crystal & system & functional & remark & result \\
\hline
Zn-Ge co-doped h-BN-like AlN (8.33% Zn, 8.33% Ge of cation sites), constrained to be planar & fully relaxed, single Al$_{40}$Zn$_4$Ge$_4$N$_{48}$ SQS & r2SCAN+rVV10 & - & mean net Bader charge of Al 2.52 e; mean net Bader charge of Zn 1.16 e; mean net Bader charge of Ge 2.16 e; mean net Bader charge of N -2.38 e \\
zincblende Al$_{0.67}$Sc$_{0.33}$N with 8.33% of the cations replaced by Ti and 8.33% of the anions by C & fully relaxed, single Al$_{28}$Sc$_{16}$Ti$_4$C$_4$N$_{44}$ SQS & r2SCAN+rVV10 & - & mean net Bader charge of Al 2.47 e; mean net Bader charge of Sc 1.86 e; mean net Bader charge of Ti 1.89 e; mean net Bader charge of N -2.21 e; mean net Bader charge of C -2.33 e \\
zinc-blende-type AlN alloyed with In and Lu at cation fractions of 4.17% and 4.17%, respectively & fully relaxed, single Al$_{44}$In$_2$Lu$_2$N$_{48}$ SQS & r2SCAN+rVV10 & - & mean net Bader charge of Al 2.49 e; mean net Bader charge of Lu 1.91 e; mean net Bader charge of In 1.51 e; mean net Bader charge of N -2.42 e \\
zinc blende AlN with C on 4.17% of the anion sites and O on 4.17% of the anion sites & σ = 0, Al$_{48}$C$_2$N$_{44}$O$_2$ supercell & r2SCAN+rVV10 & - & mean net Bader charge of Al 2.49 e; mean net Bader charge of N -2.49 e; mean net Bader charge of C -3.07 e; mean net Bader charge of O -1.80 e \\
rock salt Al0.67Sc0.33N with As on 4.17% of the anion sites & fully relaxed, single Al$_{32}$Sc$_{16}$N$_{46}$As$_2$ SQS & r2SCAN+rVV10 & - & mean net Bader charge of Al 2.51 e; mean net Bader charge of Sc 1.89 e; mean net Bader charge of N -2.31 e; mean net Bader charge of As -2.12 e \\
zinc-blende-type AlN alloyed with B and La at cation fractions of 4.17% and 4.17%, respectively & fully relaxed, single Al$_{44}$B$_2$La$_2$N$_{48}$ SQS & r2SCAN+rVV10 & - & mean net Bader charge of Al 2.49 e; mean net Bader charge of La 1.78 e; mean net Bader charge of B 2.14 e; mean net Bader charge of N -2.44 e \\
tetragonal Hf$_{0.5}$Zr$_{0.5}$O$_2$:Al,P (P42/nmc, 3.12% Al and 3.12% P relative to all cations) & fully relaxed, single Hf$_{15}$Zr$_{15}$AlPO$_{64}$ SQS & r2SCAN+rVV10 & the tetragonal cell is distorted, and is tetragonal only on average & mean net Bader charge of Al 2.59 e; mean net Bader charge of Hf 2.74 e; mean net Bader charge of Zr 2.70 e; mean net Bader charge of P 3.87 e; mean net Bader charge of O -1.37 e \\
Zn-Zr co-doped h-BN-like AlN (8.33% Zn, 8.33% Zr of cation sites), constrained to be planar & in-plane lattice fixed to that of wurtzite (0001) at -2% biaxial strain, one Al$_{40}$Zn$_4$Zr$_4$N$_{48}$ special quasirandom structure & r2SCAN+rVV10 & - & mean net Bader charge of Al 2.52 e; mean net Bader charge of Zn 1.10 e; mean net Bader charge of Zr 2.29 e; mean net Bader charge of N -2.38 e \\